Simulation summary

Task: estimate the r2SCAN+rVV10 result for a substrate-free HfO₂ film with a thickness of 4 cation layers, cut parallel to the (111) plane of the polar Pca21 crystal (Ps along c, 1×2 surface mesh, O²⁻ added to and removed from the positive and negative faces respectively, 1 each per 90 Å² cell) (remark: not checked against measurements; the k-mesh can miss a band edge).
Answer: surface ionization energy at the positive end of the polarization 7.22 eV, VBM depth below the vacuum level of the negative polar face 6.86 eV, electron affinity χ of the positively poled surface 2.88 eV, electron affinity (EA) on the face with negative polarisation charge 2.52 eV and calculated bandgap (counting any surface states) 4.34 eV

Q: What does one-shot HSE06 on r2SCAN+rVV10 orbitals and geometries give for a free-standing (-111) film of 5 cation layers cut from monoclinic (P21/c) Hf0.5Zr0.5O2 (Hf and Zr in alternate planes, with 6 H2O taken up on each face per 44 Å² cell) (remark: this method missed its lab check; some molecules are loosely bound and turn easily; sensitive to the arrangement of H; the k-mesh can miss a band edge)?
A: The ionisation energy I from bulk Ev at the face with higher E_vac is 6.34 eV and the ionization energy from the bulk VBM at the surface with the lower vacuum level is 6.30 eV.

Task: estimate the one-shot HSE06 on r2SCAN+rVV10 orbitals and geometries result for the 8-cation-layer α-Al₂O₃(01-12) slab (corundum, R-3c) in vacuum (indices for (a, b, c) = (4.8, 4.8, 13.0) Å, 1 HCl(ads) per 24 Å² on each side) (remark: not checked against measurements; sensitive to the arrangement of H; the k-mesh can miss a band edge).
Answer: ionisation potential averaged over the two faces 9.25 eV, EA (average of both surfaces) 2.62 eV and calculated bandgap (counting any surface states) 6.63 eV

Q: What does one-shot HSE06 on r2SCAN+rVV10 orbitals and geometries give for a free-standing (0001) film of 8 cation layers cut from α (corundum, R-3c) Ga2O3 (indexed on a 5.0 × 5.0 × 13.4 Å cell, bare) (remark: this method missed its lab check; the k-mesh can miss a band edge)?
A: The bulk-referenced ionization potential (average of the two surfaces) is 8.00 eV.

Q: What does one-shot HSE06 on r2SCAN+rVV10 orbitals and geometries give for a substrate-free ZrO₂ film with a thickness of 8 cation layers, cut parallel to the (101) plane of the polar Pca21 crystal (ε_biaxial = -1.5%, 1 OH⁻(ads) on P+ and 1 H⁺(ads) on P− per cell of area 36 Å², polar axis ∥ [001]) (remark: not checked against measurements; sensitive to the arrangement of H; the k-mesh can miss a band edge)?
A: The surface ionization energy at the positive end of the polarization is 6.85 eV, the VBM depth below the vacuum level of the negative polar face is 6.88 eV, the electron affinity χ of the positively poled surface is 1.66 eV, the electron affinity (EA) on the face with negative polarisation charge is 1.69 eV and the calculated bandgap (counting any surface states) is 5.19 eV.

Task: estimate the r2SCAN+rVV10 result for an unsupported w-AlN(0001) film (P6_3mc, 10 cation layers) (2×2 in-plane cell, positive termination decorated with F⁻ and negative termination with H⁺, 3 of each per 33 Å²) (remark: not checked against measurements; sensitive to the arrangement of H; the k-mesh can miss a band edge).
Answer: surface ionization energy at the positive end of the polarization 9.29 eV, VBM depth below the vacuum level of the negative polar face 2.78 eV, electron affinity χ of the positively poled surface 7.30 eV, electron affinity (EA) on the face with negative polarisation charge 0.78 eV and calculated bandgap (counting any surface states) 2.00 eV

Task: estimate the r2SCAN+rVV10 result for a free-standing (110) film of 3 cation layers cut from α-PbO2-type (Pbcn) TiO2 (indexed on a 4.5 × 5.5 × 4.9 Å cell, bare) (remark: not checked against measurements; the k-mesh can miss a band edge).
Answer: ionisation potential averaged over the two faces 7.61 eV, EA (average of both surfaces) 4.57 eV and calculated bandgap (counting any surface states) 3.04 eV

Task: estimate the r2SCAN+rVV10 result for a free-standing (0001) film of 2 cation layers cut from wurtzite (P63mc) ZnO (bare, faces named by its polarization as cut) (remark: not checked against measurements; the film left that phase as it relaxed, and what it became depends on the search; the k-mesh can miss a band edge).
Answer: surface ionization energy at the positive end of the polarization 5.29 eV, VBM depth below the vacuum level of the negative polar face 5.31 eV, electron affinity χ of the positively poled surface 3.45 eV, electron affinity (EA) on the face with negative polarisation charge 3.46 eV and calculated bandgap (counting any surface states) 1.84 eV